formula & space group & method & remark & energy of formation [eV/atom] \\
\hline
AlAu₅ & P6̄2m & HSE06 hybrid DFT & doubtful: it includes the strain energy of another functional's geometry & -0.15 \\